Simulation summary

| crystal | symmetry | theory | result |
|---|---|---|---|
| Pb2AlNbO6 | P4/mmm, no. 123 | SevenNet-0 (machine-learned potential) | isotropic shear modulus μ (Hill approximation) 86.44 GPa; VRH-averaged elastic modulus E 221.5 GPa; stiffness matrix element C11 303.2 GPa; stiffness matrix element C12 107.1 GPa; stiffness matrix element C13 114.1 GPa; stiffness matrix element C33 246.9 GPa |
| Al5N3P2 | R-3m | PET-OMat-S (machine-learned potential) | isotropic shear modulus μ (Hill approximation) 75.89 GPa; VRH-averaged elastic modulus E 197.0 GPa; stiffness matrix element C11 238.7 GPa; stiffness matrix element C12 136.8 GPa; stiffness matrix element C13 90.01 GPa; stiffness matrix element C33 358.4 GPa |
| IrPtAl2 | P4/mmm | MACE-MPA-0 (machine-learned potential) | isotropic shear modulus μ (Hill approximation) 84.53 GPa; VRH-averaged elastic modulus E 227.1 GPa; stiffness matrix element C11 388.2 GPa; stiffness matrix element C12 129.3 GPa; stiffness matrix element C13 202.7 GPa; stiffness matrix element C33 330.9 GPa |
| Zr3NbO8 | Pmmm, no. 47 | SevenNet-l3i5 (machine-learned potential) | isotropic shear modulus μ (Hill approximation) 82.29 GPa; VRH-averaged elastic modulus E 223.1 GPa; νH 0.356; polycrystalline P-wave velocity 7.768 km s⁻¹; transverse wave speed cT in a polycrystalline solid 3.677 km s⁻¹; elastic-constant Debye temperature TD 549.8 K |
| AlGa3P3N | R3m, no. 160 | GFN1-xTB (tight binding) | isotropic shear modulus μ (Hill approximation) 37.91 GPa; VRH-averaged elastic modulus E 96.79 GPa; stiffness matrix element C11 126.6 GPa; stiffness matrix element C12 45.81 GPa; stiffness matrix element C13 39.67 GPa; stiffness matrix element C33 146.8 GPa |
| SnC5Si2 | Cm, no. 8 | PET-OMat-S (machine-learned potential) | isotropic shear modulus μ (Hill approximation) 97.67 GPa; VRH-averaged elastic modulus E 247.4 GPa |
| Li3NbS4 | P-43m | BLYP | isotropic shear modulus μ (Hill approximation) 6.16 GPa; VRH-averaged elastic modulus E 15.33 GPa; stiffness matrix element C11 27.09 GPa; stiffness matrix element C12 1.44 GPa; stiffness matrix element C44 3.59 GPa |
| In7N2P3As2 | Cm | MACE-MPA-0+D3(BJ) (machine-learned potential) | isotropic shear modulus μ (Hill approximation) 26.67 GPa; VRH-averaged elastic modulus E 71.46 GPa |